{"compound": "hafnium disulphide (HfS2)", "space_group": "I-42d", "system": "(110)-oriented surface, 5.8 Å thick", "method": "PBE", "remark": "doubtful: the cells may differ in a second way, such as a distortion that only some of them made, so their differences needn't come from the stated change", "ionization potential [eV]": 6.5}
{"compound": "Bi2Sb2TeSe5", "system": "atomically thin sheet", "method": "HSE06", "theoretical band gap [eV]": 1.1}
{"compound": "ordered W0.5Mo0.5Al5", "space_group": "P312", "system": "In_{Al} center (site 5 of 5), 1 out of 30", "method": "PBEsol", "substitution energy [eV]": 1.1}
{"compound": "WTiSiGe", "space_group": "Pmm2", "method": "PBEsol", "density of states within about 0.4 eV of the Fermi level [states/eV per atom]": 0.463}